Calculated properties

r2SCAN gives the 193Ir nuclear gamma resonance (NGR) spectrum of IrIn [C2/m, No. 12] an average isomer shift relative to Ir metal of -0.94 mm/s.

r2SCAN gives the 193Ir Mössbauer spectrum of LaIr2Al3 [C2/m] an average isomer shift relative to Ir metal of 1.27 mm/s.

r2SCAN predicts that the 193Ir nuclear gamma resonance (NGR) spectrum of YZr2Ir3 [P4/mmm, No. 123] has an average isomer shift relative to Ir metal of 1.35 mm/s.

r2SCAN gives the 193Ir Mössbauer spectrum of Sr2Ir3As4 [Fmmm] an average isomer shift relative to Ir metal of -0.60 mm/s.

r2SCAN gives the 193Ir Mössbauer spectrum of Sr2Ir4ZnSn3 [P-4m2] an average isomer shift relative to Ir metal of -0.13 mm/s.

r2SCAN predicts that the 193Ir Mössbauer spectrum of ZrNb4Ir5 [P4/mmm] has an average isomer shift relative to Ir metal of 1.11 mm/s.

r2SCAN gives the 193Ir Mössbauer spectrum of Ir4PdB4 [P-1] an average isomer shift relative to Ir metal of 0.06 mm/s.

r2SCAN gives the 193Ir Mössbauer spectrum of Y4Ir3Ag [P4/mmm] an average isomer shift relative to Ir metal of 1.58 mm/s.

r2SCAN gives the 193Ir Mössbauer spectrum of TiIrAl [P-62m] an average isomer shift relative to Ir metal of 1.04 mm/s.

r2SCAN predicts that the 193Ir nuclear gamma resonance (NGR) spectrum of Hf4VIr3 [I4/mmm, No. 139] has an average isomer shift relative to Ir metal of 1.45 mm/s.

r2SCAN predicts that the 193Ir Mössbauer spectrum of Ti2FeIr2AgAl2 [P-4m2] has an average isomer shift relative to Ir metal of 1.13 mm/s.

r2SCAN gives the 193Ir nuclear gamma resonance (NGR) spectrum of Sm2Ir3Ge5 [Ibam, No. 72] an average isomer shift relative to Ir metal of -0.06 mm/s.

r2SCAN predicts that the 193Ir Mössbauer spectrum of YTi4Ir5 [P4/mmm] has an average isomer shift relative to Ir metal of 1.26 mm/s.

r2SCAN gives the 193Ir nuclear gamma resonance (NGR) spectrum of Sc2MoIr5B2 [P4/mbm, No. 127] an average isomer shift relative to Ir metal of 0.47 mm/s.

r2SCAN gives the 193Ir nuclear gamma resonance (NGR) spectrum of Mg4Ir2InGe [P-6m2, No. 187] an average isomer shift relative to Ir metal of 0.25 mm/s.

r2SCAN gives the 193Ir Mössbauer spectrum of La2Ir7 [R-3m] an average isomer shift relative to Ir metal of 0.91 mm/s.

r2SCAN gives the 193Ir Mössbauer spectrum of NiRu2Ir3 [P21/m] an average isomer shift relative to Ir metal of 0.71 mm/s.

r2SCAN predicts that the 193Ir Mössbauer spectrum of TaIrZn [P-62m] has an average isomer shift relative to Ir metal of 0.81 mm/s.

r2SCAN predicts that the 193Ir nuclear gamma resonance (NGR) spectrum of Sr2Ir4GeAs3 [P-4m2, No. 115] has an average isomer shift relative to Ir metal of -0.41 mm/s.

r2SCAN gives the 193Ir nuclear gamma resonance (NGR) spectrum of Ag2Ir3O8 [C2/m, No. 12] an average isomer shift relative to Ir metal of -0.41 mm/s.

r2SCAN predicts that the 193Ir nuclear gamma resonance (NGR) spectrum of Hf4Ir3Cu [Pmm2, No. 25] has an average isomer shift relative to Ir metal of 1.67 mm/s.

r2SCAN predicts that the 193Ir nuclear gamma resonance (NGR) spectrum of Ni3Ir7 [C2/m, No. 12] has an average isomer shift relative to Ir metal of 0.37 mm/s.

r2SCAN predicts that the 193Ir nuclear gamma resonance (NGR) spectrum of Sr2Ir3Sb4 [Fmmm, No. 69] has an average isomer shift relative to Ir metal of -0.98 mm/s.

r2SCAN gives the 193Ir nuclear gamma resonance (NGR) spectrum of ReMnIr6 [P4/mmm, No. 123] an average isomer shift relative to Ir metal of 0.37 mm/s.